Computed values

## reaction Ru(C6H6)(chd)* + O* → Ru(cyclo[CCHCHCHCHCH])(chd)* + OH* on Ru(0001), chd: 1,3-cyclohexadiene
r2SCAN+rVV10//rev-vdW-DF2 results
remark: the same calculation in rev-vdW-DF2 missed its lab check
E_TS − E_IS, with the reactants adsorbed separately as the initial state: 1.58 eV

## wurtzite ZnO, O-site As, most favourable atomic arrangement for each defect charge
r2SCAN results
remark: not checked against measurements
lowest principal elastic dipole moment at charge +1 and E_F = E_v (positive sign: defect expands the lattice): 15.1 eV
median eigenvalue of P_ij for q = +1 and E_F = E_v (positive = lattice expansion): 15.4 eV
most positive principal value of the elastic dipole tensor for charge state +1, Fermi level pinned at the VBM (positive for an expansive defect): 18.1 eV

## CH3-terminated α-cristobalite SiO2(101) (4.9 Si-CH3/nm²), surface C atom (bonded to 3 H, and to W of the adsorbate; 1.2 Å above the adsorbate-free surface's top heavy atom) beside reacted WF6 (split into CH3F5W (with CH3 from the slab, with no bond to the surface) and F (on Si)), adsorption density 0.61 nm⁻²
r2SCAN+rVV10 results
remark: other products may be lower
shortest C-H bond distance: 1.09 Å
longest C–H bond: 1.10 Å
interatomic distance of the C-W bond (substrate to adsorbate): 2.11 Å

## LiPdGa2 (No. 225), geometry optimized at the r²SCAN level
HSE06 + Boltzmann transport with a constant mean free path results
remark: the same calculation in r2SCAN missed its lab check
apparent carrier concentration from the magnitude of the mean Hall coefficient at 295 K: 3.69 ×10²² cm⁻³
Hall mobility per nm of mean free path at 295 K: 1.46 cm²/(V s)

## a shorted capacitor of polar (Pca21) Hf0.5Zr0.5O2 (111) between Ru(0001) electrodes, 6 cation planes thick, ordered alloy, hcp Ru strained to fit the film, abrupt single-domain model, polarization counted from cubic fluorite, with La in place of all the outermost cations and 1/2 O removed for each outermost cation at its top interface, at the top electrode
PBEsol on r2SCAN+rVV10 geometries results
remark: the same calculation in r2SCAN+rVV10 missed its lab check; includes any change in the interface's bonding
change in electron barrier height on polarisation reversal (pointing away from the electrode minus towards it): 0.24 eV

## otherwise H-covered Si(110), band of the scissor of SiH2 bonded to Cl and Ge (one mode per cell) at the reacting site after the step SiH2Cl2(g) → SiH2Cl* + Cl* (at two bonded surface atoms (bare Ge and bare Ge)), 1.3 nm² cell
r2SCAN+rVV10 results
remark: the product may have lower forms
harmonic wavenumber: 928 1/cm
harmonic wavenumber after deuteration (H → D): 670 1/cm

## near-interface hydrogen interstitial in a-HfO2/ML-MoS2, 4.3 Å deep in the a-HfO2 layer measured from interface 1, with bonds to 1 Hf and 1 O when charged +1, and to 2 Hf when charged -1
HSE06+D3(BJ) results
remark: one site in one model; one charge is only metastable; its depth differs with its charge; this method missed its lab check; includes rebonding
mass-weighted displacement ΔQ between charge states +1 and -1: 10.8 amu^½ Å

## gas-phase dissociative electron attachment e⁻ + GaMe3(PH3) → GaMe2(PH3)⁻ + CH3
ωB97M-V//ωB97X-D3(BJ) results
remark: not checked against measurements
0 K thermochemical threshold energy: 2.41 eV

## SiFClI⁺ + F + 2e⁻ channel in electron ionization of gaseous SiF2ClI
PBE0-D3(BJ)//ωB97X-D3(BJ) results
remark: not checked against measurements
0 K thermochemical threshold energy: 14.24 eV

## gas-phase reaction Ru(dmae)3 → Ru(dmae)2 + dmae, dmae: 2-dimethylaminoethoxo
a collision-limit estimate on r2SCAN-D4//PBE0-D3(BJ) results
remark: not checked against measurements; a ground state's spin is unsure
upper-limit estimate of log10(k_∞ / s⁻¹) at T = 200 °C: -4.5
upper-limit estimate of log10(k_∞ / s⁻¹) at T = 300 °C: 0.1
upper-limit estimate of log10(k_∞ / s⁻¹) at T = 400 °C: 3.4

## the gas-phase dissociation SiF3 → SiF2 + F
CCSD(T)//ωB97X-D3(BJ) results
remark: not checked against measurements
BDE(0 K): 4.50 eV

## gaseous InF2(C2H5)
RPBE//r2SCAN+rVV10 results
remark: only r2SCAN+rVV10 has a lab check's verdict
dimerization energy per dimer, negative if bound: -1.43 eV

## acid hydrolysis of the In–P bond in the InP cluster model In(OH)2(H2O)-PH2 by aqueous H3O⁺, 3 additional explicit water molecules, 1 M etchant, hydrolysis
DLPNO-CCSD(T)/CBS//B3LYP-D4 plus ωB97M-V/SMD solvation results
remark: this method missed its lab check; includes the metal's uptake of water; the metal may hold too few waters
Gibbs free energy of association of the separated reactants into the reactant complex at 25 °C: -32.2 kJ/mol
free energy ΔG at 25 °C of the first activated complex, for transfer of H, taking the separated reactants as zero: 66.2 kJ/mol
free-energy change at 25 °C from the separated reactants to the intermediate with the bond unbroken and no new group besides water on the metal: 4.5 kJ/mol
free energy of the second transition state (In–P bond breaking) relative to the isolated reactants at 25 °C: 8.6 kJ/mol
G(product complex) − G(separated reactants) at 25 °C: 3.9 kJ/mol

## pair of neutral Mn and Pt atoms in vacuum, most stable electronic state found within the spin-unrestricted approach
scalar-relativistic r2SCAN results
net unpaired electron count at an internuclear distance of 0.3 Å: 1
net unpaired electron count at an internuclear distance of 0.35 Å: 1
net unpaired electron count at an internuclear distance of 0.4 Å: 3
net unpaired electron count at an internuclear distance of 0.45 Å: 3
net unpaired electron count at an internuclear distance of 0.5 Å: 3
net unpaired electron count at an internuclear distance of 0.6 Å: 3

## the transition state of the gas-phase reaction CoCp(CO) + HOSiH2OSiH2OH → CoH(OSiH2OSiH2OH)Cp(CO), singlet path; second reactant: a molecular model of a pair of neighbouring silanols; surface modeled: silica
ωB97X-D3(BJ) results
length of the H-O bond being cleaved: 1.39 Å
MBO(H–O) for the breaking bond: 0.26
length of the forming Co–H bond: 1.47 Å
Mayer bond order (MBO) of the Co–H bond being formed: 0.61
length of the forming Co–O bond: 1.94 Å
Mayer bond order (MBO) of the Co–O bond being formed: 0.55

## the gas-phase reaction ZnF(OH) → Zn(OH) + F
r2SCAN-D4//PBE0-D3(BJ) results
bond strength as the dissociation enthalpy at T = 298 K: 506.9 kJ/mol

## monoclinic HfO2, Ar interstitial defect, atoms exchanged with reservoirs of the pure elements
r2SCAN with HSE06 band edges results
remark: a lower state may be missing; not checked against measurements
formation energy (E_F = E_g/2): 6.80 eV
favoured charge state with the Fermi energy at the middle of the band gap: 0.00 e

## InGaZnO4 in a low-density amorphous state at 4.75 g/cm³, O atom (bonded to 1 In and 2 Ga; 3.95 Å from the defect) at interstitial H (charge +1; as a hydroxyl; nearest metals Zn at 2.4 Å, In at 2.5 Å, Zn at 2.8 Å, Zn at 2.9 Å and Ga at 3.2 Å)
r2SCAN results
remark: not checked against measurements; a learned potential made the glass; includes a lasting rearrangement of the glass; without the cell's charged background, about 0.2 eV higher per unit of positive charge; with the core hole its sign may differ
O 1s binding energy shift without final-state effects, relative to the O average in the defect-free film: 0.30 eV
O 1s binding energy shift in the initial-state approximation, relative to the same atom without the defect: -0.03 eV

## reaction (CF3)2C=CH2(g) → CF3C(CF2)CH2(g) + F(g), parent molecule: hexafluoroisobutene
PBE0-D3(BJ)//ωB97X-D3(BJ) results
remark: not checked against measurements
BDE(0 K): 4.62 eV

## OH adsorbed on bare θ-TaN(0001), ending in Ta, coverage 1.12 per nm², intact
r2SCAN+rVV10 results
remark: the surface is metastable, as it has a lower form; at best metastable, as a reacted form is lower in r2SCAN+rVV10
deformation energy of the surface: 0.07 eV
adsorbate deformation energy: 0.01 eV
ΔE_int of the deformed adsorbate and slab: -5.78 eV
nonlocal correlation contribution to the adsorption energy (dispersion): -0.15 eV
ΔE_ZPE on adsorption: 0.14 eV
maximum harmonic frequency of the adsorbate: 3785 1/cm

## bare TiN(100) facet, reaction ZnEt2 → ZnEt* + Et* (dissociative adsorption), surface cell area 1.16 nm²
rev-vdW-DF2//r2SCAN+rVV10 results
remark: r2SCAN+rVV10 missed its lab check on barriers
energy barrier measured from the adsorbed state: 0.74 eV
apparent activation energy (TS relative to the separated reactants): -0.18 eV
reverse activation barrier E_a(rev): 0.16 eV
maximum uphill energy along the reaction pathway, from any state to any later one: 0.74 eV

## individual Ni atom on the (0001) surface of Ti
transition-state theory on RPBE with PBEsol's prefactor results
remark: the same calculation in r2SCAN+rVV10 missed its lab check on barriers
jump rate per path along the easiest diffusion direction at 25 °C: 7.5e+09 s⁻¹
jump rate per path along the easiest diffusion direction at 100 °C: 2.5e+10 s⁻¹
jump rate per path along the easiest diffusion direction at 250 °C: 9.9e+10 s⁻¹

## gas-phase reaction HfCl4 + SiF(OSiH3)3 → HfCl3F + SiCl(OSiH3)3, second reactant: a molecular model of a fluoride; surface modeled: silica
r2SCAN-D4//ωB97X-D3(BJ) results
remark: not checked against measurements; another of the model's groups binds in the highest saddle, which may lie too low
298 K activation enthalpy for the singlet channel measured from the separated-reactant asymptote: 44.1 kJ/mol

## one Pt atom on free-standing monolayer 1T-PtSe2 with one Pt vacancy
r2SCAN+rVV10 results
remark: not checked against measurements; a trap on the path costs more to leave; from below, a trap on the path costs more to leave
E_b(top→bottom) through the sheet, referenced to the landing site: 0.04 eV
permeation barrier through the sheet from the lower side, relative to the adsorption site where the atom lands: 2.49 eV

## one P atom filling a single Ti vacancy 3.1 Å beneath the Si/Ti-terminated (210) facet of TiSi, axes b < c < a, P relaxes off the site
rev-vdW-DF2 results
remark: metastable, as a structure with a displaced host atom lies lower
P height above the topmost atoms of the clean surface: -2.19 Å
distance of P from the ideal lattice position: 1.21 Å
distance from the phosphorus atom to its nearest silicon neighbor: 2.31 Å
distance from the phosphorus atom to its nearest titanium neighbor: 2.38 Å
Bader effective charge of P: -1.14 e
maximum atomic displacement d_max in the host: 0.72 Å

## Al7BN8 (No. 8), Al-site W, ordered compound, not a random alloy, Wyckoff site 4b, 4 × N at d_avg = 1.90 Å
r2SCAN results
net atomic charge of W from Bader analysis, defect charge state +3: 2.54 e
net atomic charge of W from Bader analysis, defect charge state +2: 2.25 e
net atomic charge of W from Bader analysis, defect charge state +1: 1.92 e
net atomic charge of W from Bader analysis, defect charge state -1: 1.04 e

## H⁻ production by DEA to gas-phase SiHCl2 with SiCl2 as the neutral fragment
r2SCAN-D4//ωB97X-D3(BJ) results
remark: not checked against measurements
0 K thermochemical threshold energy: 1.53 eV

## β-ZrF4(100) surface, reaction Zr(OiPr)2* + 2 F* → Zr vacancy + ZrF2(OiPr)2(g) at a top Zr atom (originally bonded to 6 F), surface unit cell of 1.54 nm²
HSE06-D3(BJ)//r2SCAN+rVV10 results
remark: not checked against measurements; a state may be metastable
desorption energy of the etching product: 3.86 eV

## CaTiO3 with the perovskite structure, (001) film clamped to the lattice of SrRuO3, space group Pmn21
HSE06 on r2SCAN+rVV10 geometries results
remark: not checked against measurements
calculated electronic band gap: 4.32 eV

## zinc-blende BP (No. 216), Mg interstitial defect, charge state +2, free-carrier scattering neglected, defect concentration 1 × 10²⁰ cm⁻³
PBEsol (partly with r2SCAN force constants) + T-matrix and Boltzmann transport results
remark: the same calculation in r2SCAN missed its lab check on dopants that give free carriers; from a small supercell, whose images affect the defect strongly
lattice thermal conductivity κ_L at 200 K: 406 W/mK
lattice thermal conductivity κ_L at 400 K: 181 W/mK
lattice thermal conductivity κ_L at 600 K: 126 W/mK

## cleavage of adsorbed SiH2Br into adsorbed SiH2 and one Br adatom on the Si-terminated (021) face of TiSi2 in the C49 structure (lattice constants ordered a < c < b)
harmonic transition-state theory on optB88-vdW//rev-vdW-DF2 results
remark: the same calculation in rev-vdW-DF2 missed its lab check on barriers
log10 of the forward rate constant in s⁻¹ at 200 °C: 6.0
log10 of the forward rate constant in s⁻¹ at 300 °C: 7.1
log10 of the forward rate constant in s⁻¹ at 400 °C: 8.0
log10(k_rev/s⁻¹) at 300 °C, per site at unit coverages: 4.3

## insertion channel of the gas-phase SiCl2 + NbI5 reaction leading to Nb(SiCl2I)I4
ωB97M-V//ωB97X-D3(BJ) results
remark: this method missed its lab check on transition metals' reaction enthalpies; the bond is only partly broken in the product
Δ_rH(298 K): -140.5 kJ/mol
Gibbs free energy of reaction at 100 °C and 1 bar: -70.5 kJ/mol
Gibbs free energy of reaction at 200 °C and 1 bar: -51.0 kJ/mol
Gibbs free energy of reaction at 300 °C and 1 bar: -31.6 kJ/mol
Gibbs free energy of reaction at 400 °C and 1 bar: -12.2 kJ/mol